Crystal; Symmetry; Functional; Result
orthorhombic Zn2CdSTe2; Imm2; PET-OMAD-S (machine-learned potential); "Hill shear modulus 21.06 GPa; aggregate Young's modulus Y (VRH) 55.63 GPa; Hill-averaged Poisson ratio 0.321; longitudinal sound speed in the polycrystalline material 3.817 km/s; S-wave velocity of the polycrystalline material 1.960 km/s; Debye characteristic temperature from elastic data 218.4 K"
Na2AgI2Cl; Immm; N12; "Hill shear modulus 7.72 GPa; aggregate Young's modulus Y (VRH) 20.58 GPa; Hill-averaged Poisson ratio 0.333; longitudinal sound speed in the polycrystalline material 2.687 km/s; S-wave velocity of the polycrystalline material 1.344 km/s; Debye characteristic temperature from elastic data 146.6 K"
rhombohedral LiK5SbAs; R3m; r²SCAN; "Hill shear modulus 5.29 GPa; aggregate Young's modulus Y (VRH) 14.21 GPa; energy relative to the composition-weighted average of K5LiSb2 and K5LiAs2 in their R-3m forms 3.708 meV/atom; Hill-averaged Poisson ratio 0.344"
MgHfPt2As2; I-42d; PET-OMAD-S (machine-learned potential); "Hill shear modulus 32.97 GPa; aggregate Young's modulus Y (VRH) 90.47 GPa; C11 143.2 GPa; C12 107.6 GPa; C13 104.0 GPa; C33 142.8 GPa"
orthorhombic SnPb2SSe2; Imm2; GGA-PBEsol; "Hill shear modulus 30.89 GPa; aggregate Young's modulus Y (VRH) 78.55 GPa; Hill-averaged Poisson ratio 0.272; longitudinal sound speed in the polycrystalline material 3.620 km/s; S-wave velocity of the polycrystalline material 2.027 km/s; Debye characteristic temperature from elastic data 225.0 K"
orthorhombic AuLaS2; Pmma; PET-MAD-S 1.6 (machine-learned potential); "Hill shear modulus 26.95 GPa; aggregate Young's modulus Y (VRH) 68.86 GPa; Hill-averaged Poisson ratio 0.278; longitudinal sound speed in the polycrystalline material 3.652 km/s; S-wave velocity of the polycrystalline material 2.026 km/s; Debye characteristic temperature from elastic data 228.9 K"
monoclinic Cu3Co3Ta2; Cm; EAM (force field); "Hill shear modulus 64.84 GPa; aggregate Young's modulus Y (VRH) 175.0 GPa; Hill-averaged Poisson ratio 0.350; longitudinal sound speed in the polycrystalline material 4.795 km/s; S-wave velocity of the polycrystalline material 2.305 km/s; Debye characteristic temperature from elastic data 333.3 K"
orthorhombic ZnMgNa4Cl4Br4; Immm; PET-OMat-S (machine-learned potential); "Hill shear modulus 10.31 GPa; aggregate Young's modulus Y (VRH) 25.88 GPa; highest zone-center phonon frequency of the computed cell 271.4 1/cm; energy relative to the composition-weighted average of Na2MgCl2Br2 and Na2ZnCl2Br2 in their Cmmm forms 0.256 meV/atom; Hill-averaged Poisson ratio 0.255; longitudinal sound speed in the polycrystalline material 3.309 km/s"
monoclinic SnSi2Ge6C; Cm; r²SCAN; "Hill shear modulus 58.48 GPa; aggregate Young's modulus Y (VRH) 141.5 GPa; energy relative to the composition-weighted average of SnSi8C and SnGe8C in their Cm forms 8.957 meV/atom; Hill-averaged Poisson ratio 0.210; empirical-model Hv 8.831 GPa; longitudinal sound speed in the polycrystalline material 5.658 km/s"
orthorhombic AlCu2TeSe2; Cmc21; MACE-MPA-0 (machine-learned potential); "Hill shear modulus 16.47 GPa; aggregate Young's modulus Y (VRH) 44.79 GPa; Hill-averaged Poisson ratio 0.360; longitudinal sound speed in the polycrystalline material 3.847 km/s; S-wave velocity of the polycrystalline material 1.800 km/s; Debye characteristic temperature from elastic data 209.3 K"
CuAlTe2; Pm; PET-MAD-S 1.6+D3(BJ) (machine-learned potential); "Hill shear modulus 12.79 GPa; aggregate Young's modulus Y (VRH) 33.58 GPa; Hill-averaged Poisson ratio 0.313"
monoclinic InCs2Br3Cl2; Cm; PET-OMat-S+D3(BJ) (machine-learned potential); "Hill shear modulus 3.65 GPa; aggregate Young's modulus Y (VRH) 9.78 GPa; highest zone-center phonon frequency of the computed cell 295.3 1/cm; energy relative to the composition-weighted average of Cs2InCl5 and Cs2InBr5 in their I4mm forms 1.624 meV/atom; Hill-averaged Poisson ratio 0.341; longitudinal sound speed in the polycrystalline material 2.032 km/s"
ScPdSn; P-62m; PET-OMAD-S (machine-learned potential); "Hill shear modulus 46.81 GPa; aggregate Young's modulus Y (VRH) 123.0 GPa; C11 187.5 GPa; C12 77.99 GPa; C13 92.44 GPa; C33 116.6 GPa"
triclinic BaSi7P10; P1; SevenNet-0+D3(BJ) (machine-learned potential); "Hill shear modulus 19.47 GPa; aggregate Young's modulus Y (VRH) 52.13 GPa; Hill-averaged Poisson ratio 0.339"
Ga2V2O7; C2/m; GGA-PBEsol; "Hill shear modulus 55.97 GPa; aggregate Young's modulus Y (VRH) 150.2 GPa; largest on-site spin moment 0.758 μ_B; Hill-averaged Poisson ratio 0.342; longitudinal sound speed in the polycrystalline material 7.104 km/s; S-wave velocity of the polycrystalline material 3.480 km/s"
orthorhombic Al6AgIn5Ti4; Fmmm; MACE-MPA-0 (machine-learned potential); "Hill shear modulus 45.51 GPa; aggregate Young's modulus Y (VRH) 115.7 GPa; highest zone-center phonon frequency of the computed cell 282.7 1/cm; energy relative to the composition-weighted average of Ti2Ag3Al3 and Ti2In3Al3 in their Pmmm forms -27.21 meV/atom; Hill-averaged Poisson ratio 0.271; longitudinal sound speed in the polycrystalline material 4.904 km/s"
monoclinic GaAl3Ni2Y2; Cm; MACE-MPA-0 (machine-learned potential); "Hill shear modulus 50.65 GPa; aggregate Young's modulus Y (VRH) 125.8 GPa; highest zone-center phonon frequency of the computed cell 331.0 1/cm; energy relative to the composition-weighted average of YNiGa2 and YNiAl2 in their Cmcm forms 1.432 meV/atom; Hill-averaged Poisson ratio 0.242; longitudinal sound speed in the polycrystalline material 5.331 km/s"
monoclinic Cu10Ni3Co; C2; EAM (force field); "Hill shear modulus 61.19 GPa; aggregate Young's modulus Y (VRH) 158.7 GPa; highest zone-center phonon frequency of the computed cell 293.4 1/cm; energy relative to the composition-weighted average of Co2Cu5 and Ni2Cu5 in their Immm forms 0.076 meV/atom; Hill-averaged Poisson ratio 0.296; longitudinal sound speed in the polycrystalline material 4.872 km/s"
tetragonal InZnPt2Mg2; P-4m2; SevenNet-l3i5 (machine-learned potential); "Hill shear modulus 4.93 GPa; aggregate Young's modulus Y (VRH) 14.49 GPa; energy relative to the composition-weighted average of MgPtIn and MgPtZn in their F-43m forms 11.81 meV/atom; Hill-averaged Poisson ratio 0.470"
cubic Os3CoV4; Im-3m; MACE-MPA-0 (machine-learned potential); "Hill shear modulus 66.02 GPa; aggregate Young's modulus Y (VRH) 181.3 GPa; highest zone-center phonon frequency of the computed cell 241.4 1/cm; energy relative to the composition-weighted average of VCo and VOs in their Pm-3m forms -16.84 meV/atom; Hill-averaged Poisson ratio 0.373; longitudinal sound speed in the polycrystalline material 5.007 km/s"
orthorhombic Co5Mn6Ge; Cmmm; PET-OMat-S (machine-learned potential); "Hill shear modulus 70.39 GPa; aggregate Young's modulus Y (VRH) 179.4 GPa; Hill-averaged Poisson ratio 0.275; longitudinal sound speed in the polycrystalline material 5.346 km/s; S-wave velocity of the polycrystalline material 2.980 km/s; Debye characteristic temperature from elastic data 429.5 K"
CaTl2PbBr6; R3; SevenNet-0 (machine-learned potential); "Hill shear modulus 5.37 GPa; aggregate Young's modulus Y (VRH) 14.70 GPa; C11 29.41 GPa; C12 20.67 GPa; C13 14.95 GPa; C33 18.95 GPa"
tetragonal Cu2Pd5NiPt4; I4/mmm; MACE-MPA-0 (machine-learned potential); "Hill shear modulus 64.69 GPa; aggregate Young's modulus Y (VRH) 174.1 GPa; highest zone-center phonon frequency of the computed cell 209.9 1/cm; energy relative to the composition-weighted average of Pt2Pd3Cu and Pt2Ni3Cu in their P4/mmm forms -9.458 meV/atom; Hill-averaged Poisson ratio 0.345; longitudinal sound speed in the polycrystalline material 4.388 km/s"
orthorhombic In5Ag; Cmmm; MACE-MPA-0 (machine-learned potential); "Hill shear modulus 3.96 GPa; aggregate Young's modulus Y (VRH) 11.49 GPa; Hill-averaged Poisson ratio 0.450; longitudinal sound speed in the polycrystalline material 2.410 km/s; S-wave velocity of the polycrystalline material 0.729 km/s; Debye characteristic temperature from elastic data 84.25 K"